Calculated properties

[r²SCAN] GaFeCsF₆ in P312, no. 149, Gaᵢ⁰ center, 27 atoms per supercell: largest shift of a host atom = 0.359 Å
[HSE06] CuAgYLa in P4mm, no. 99, Cd_{Cu} center, 1 of 8 replaced (remark: doubtful: it includes the strain energy of another functional's geometry): substitution energy = -0.2 eV
[r2SCAN+D3(BJ)] AuSrP in I4₁md, no. 109: formation energy = -1.0 eV/atom
[r²SCAN] B2 AuSc, (110)-oriented surface, 14.2 Å thick film: work function = 3.7 eV
[PBEsol] RuWHfC in P-6m2, no. 187, Cᵢ⁰ center, 32 atoms per supercell: density of states within about 0.4 eV of the Fermi level = 0.519 states/eV per atom
[HISS] CaBaC₂O₆ in P2₁/m, no. 11, (010)-oriented surface, 7.8 Å thick film: ionization energy = 7.5 eV
[SevenNet-0 (machine-learned potential)] In₄CdSb₄S in R3m, no. 160: volume = 35 Å³/atom
[HSE06] AlWTaTi in F-43m, no. 216, Zr_{Ti} center, 1 of 8 replaced: substitution energy = 0.5 eV